When CaF2-type CoSi2 is calculated with vdW-DF3-opt2, the near-Fermi-level density of states (DOS, window half-width ≈ 0.4 eV) is 0.378 states/eV per atom.

When a Pt_Fe center in Be12Fe in I4/mmm, #139 (sublattice concentration 1/4) is calculated with HISS, the near-Fermi-level density of states (DOS, window half-width ≈ 0.4 eV) is 0.112 states/eV per atom.

We ran DFT-HSE06 on Nb substituting for Pd in PdSe2 in Pa-3 (1 in 8) and found that its near-Fermi-level density of states (DOS, window half-width ≈ 0.4 eV) is 0.468 states/eV per atom.

When a La_Y center (17-fold site) in Y3Ag3Ga8 in C2/m, #12 (sublattice concentration 1/6) is calculated with r2SCAN+SOC, the near-Fermi-level density of states (DOS, window half-width ≈ 0.4 eV) is 0.265 states/eV per atom.

We ran rev-vdW-DF2 on a V_Ba× center in Ba2Pd4SnSb3 in P-4m2, #115 (30-atom host supercell) and found that its near-Fermi-level density of states (DOS, window half-width ≈ 0.4 eV) is 0.542 states/eV per atom.

When Hf2TiSSe5 in P3m1, #156 is calculated with rVV10, the near-Fermi-level density of states (DOS, window half-width ≈ 0.4 eV) is 0.211 states/eV per atom.

When Sc8B15C in P-6m2, #187 is calculated with DFT-HSE06, the near-Fermi-level density of states (DOS, window half-width ≈ 0.4 eV) is 0.224 states/eV per atom.

When Sr2CaYMg8Pt4 in Cm, #8 is calculated with DFT-HSE06, the near-Fermi-level density of states (DOS, window half-width ≈ 0.4 eV) is 0.458 states/eV per atom and the energy of mixing ΔE_mix (reference states: SrCaMg4Pt2 and SrYMg4Pt2, both in space group Amm2) is 1.373 meV per atom.

When TaCuGe2 in P4/nmm is calculated with rev-vdW-DF2, the near-Fermi-level density of states (DOS, window half-width ≈ 0.4 eV) is 0.267 states/eV per atom.

We ran DFT-r2SCAN on a Cu_La× center in LaCu4AsP2 in P4/nmm, #129 (32-atom host supercell) and found that its near-Fermi-level density of states (DOS, window half-width ≈ 0.4 eV) is 0.237 states/eV per atom.

When GeSiC3 in Cm, #8 is calculated with DFT-PBEsol, the near-Fermi-level density of states (DOS, window half-width ≈ 0.4 eV) is 0.142 states/eV per atom.

When WMo2Pt in Amm2, #38 is calculated with DFT-r2SCAN, the near-Fermi-level density of states (DOS, window half-width ≈ 0.4 eV) is 0.784 states/eV per atom.